DFT results

1. Au2HgS3SeSn [Cm]: HSE06 with spin-orbit coupling where it matters, averaged at 300 K, over all directions avg. mh* at the HSE06 level 0.67 m_0